Simulation summary

Sc2CuSe (space group Cmcm) by r2SCAN+rVV10 => net magnetic moment 0.00 μB per atom
Nb6Si5 (space group Ibam) by r²SCAN => net magnetic moment 0.00 μB per atom